First-principles data

| Crystal | Symmetry | Method | Remark | Result |
|---|---|---|---|---|
| NiMnCr4Se8 | F-43m | GGA-PBEsol | doubtful | formation energy from the elements -0.43 eV/atom |
| CaRuRhP2 | I-4m2 | GGA-PBEsol | - | atomic volume 15.4 Å^3/atom |